Computed values

With r2SCAN+rVV10, from the Fermi surface, we obtain for LiZn3Se4 [I-42m, #121] a mean plasma frequency of 2.89 eV.
Calculations on spinel NiCo2S4 with r2SCAN, from the Fermi surface yield a mean plasma frequency of 2.75 eV.
Calculations on Hf3Se2 [I4/mmm, #139] with r2SCAN+rVV10, from the Fermi surface yield a mean plasma frequency of 3.60 eV.
Calculations on Li3Sn4Se8 [R-3m, #166] with r2SCAN+rVV10, from the Fermi surface yield a mean plasma frequency of 3.16 eV.
Calculations on Ge2Sb2S5 [P-3m1, #164] with r2SCAN+rVV10, from the Fermi surface yield a mean plasma frequency of 0.83 eV.
With r2SCAN+rVV10, from the Fermi surface, we obtain for Ba7Bi3O2 [I4/mmm, #139] a mean plasma frequency of 1.78 eV.
With r2SCAN, from the Fermi surface, we obtain for Pd3S2 [R32, #155] a mean plasma frequency of 3.20 eV.
Calculations on YAgSb2 [P4/nmm, #129] with r2SCAN, from the Fermi surface yield a mean plasma frequency of 4.49 eV.
With r2SCAN+rVV10, from the Fermi surface, we obtain for Nb2PdTe6 [C2/m] a mean plasma frequency of 1.93 eV.
With r2SCAN, from the Fermi surface, we obtain for Mo2B3 [Cmcm, #63] a mean plasma frequency of 5.68 eV.
Calculations on Pd2AsTe [P2_1/c, #14] with r2SCAN, from the Fermi surface yield a mean plasma frequency of 3.23 eV.
With r2SCAN, from the Fermi surface, we obtain for AlB [R3m, #160] a mean plasma frequency of 8.44 eV.
Calculations on PtSbTe [P2_13, #198] with r2SCAN+rVV10, from the Fermi surface yield a mean plasma frequency of 4.03 eV.
With r2SCAN, from the Fermi surface, we obtain for Re2AlSi3 [P4mm, #99] a mean plasma frequency of 4.51 eV.
With r2SCAN, from the Fermi surface, we obtain for SrNiSn [Pnma, #62] a mean plasma frequency of 3.17 eV.
With r2SCAN+rVV10, from the Fermi surface, we obtain for BaHgIn [Imm2, #44] a mean plasma frequency of 2.56 eV.